Within transition-state theory on rev-vdW-DF2//r²SCAN+rVV10 (no better than guessing on published processes), the initial uptake of (benzene)(1,3-cyclohexadiene)ruthenium after the inhibitor (dimethylamino)trimethylsilane (100 Pa; a full layer wherever it stays) on pristine Ru(0001) against a methylated amorphous SiO₂ model of SiOCH bearing 2.8 Si-CH₃ and 1.4 OH groups per nm² (precursor at 10 Pa) (remark: this method missed its lab check on sticking probabilities; first steps on ideal surfaces, not a film's selectivity; one patch of a glass that a learned potential made; the limits are for a further step that takes 1 s or no time; the slab may have a lower form; this approach missed its lab check on selectivity; uptake on Ru(0001) may be too high; uptake on SiOCH may be too low) is found to have a lower estimate of log10 of the relative uptake rate, Ru(0001) vs. SiOCH, at T = 150 °C of 18.5, a lower estimate of log10 of the relative uptake rate, Ru(0001) vs. SiOCH, at T = 250 °C of 15.2, a lower estimate of log10 of the relative uptake rate, Ru(0001) vs. SiOCH, at T = 350 °C of 13.0, an upper bound on log10 of the uptake-rate ratio, Ru(0001) to SiOCH, at 150 °C of 19.5, an upper bound on log10 of the uptake-rate ratio, Ru(0001) to SiOCH, at 250 °C of 18.5 and an upper bound on log10 of the uptake-rate ratio, Ru(0001) to SiOCH, at 350 °C of 17.9.